Calculations on N_Si at the C core of the vacancy-type Frank partial in silicon carbide [P63mc, No. 186] (4H polytype, b = 1/4[0001], ξ along ⟨11-20⟩, faulted (0001) plane, lowest-energy core among those searched, 12.3 Å line length per defect) with HSE06 on r²SCAN geometries (remark: not checked against measurements) yield a most stable charge state (at the core, Fermi level at mid-gap) of 1 e, a most stable charge state (in the bulk, Fermi level at mid-gap) of 1 e, a transition level above the bulk valence band (+1/0, at the core) of 1.62 eV, a transition level above the bulk valence band (+1/0, in the bulk) of 1.84 eV and a transition level above the bulk valence band (0/-1, in the bulk) of 2.13 eV.